Pd3AuSb8 [R-3], (0001) surface, 7.5 Å film by optB88-vdW -> calculated bandgap 0.00 eV
orthorhombic HfTi₃CN₃ [Amm2, no. 38] by MS0 -> average DOS within approximately ±0.4 eV of the Fermi level 0.339 states/eV per atom
hexagonal Sr₃Na₃AsPSb [P6̄, no. 174] by DD-RSH-CAM -> calculated bandgap 1.49 eV
monoclinic La₄SbN₂ [P2₁/m, no. 11] by hybrid DFT (HSE06) -> average DOS within approximately ±0.4 eV of the Fermi level 0.470 states/eV per atom
monoclinic Bi₂Cs₄O₅ [Cm, no. 8] by DFT-PBEsol -> ω_max(Γ) of the simulation cell 617.0 cm-1
monoclinic Ni₃La₂Si₂(001) [C2/m, no. 12], d_slab = 11.9 Å by DFT-PBEsol -> average DOS within approximately ±0.2 eV of the Fermi level 0.698 states/eV per atom
V3B2 [P4/mbm] by DFT (r2SCAN) -> average DOS within approximately ±0.4 eV of the Fermi level 0.367 states/eV per atom
monoclinic BiSc₃S₆ [P2₁/m, no. 11] by DFT-PBEsol -> min. optical phonon freq. at Γ (imag. as negative) 37.23 cm-1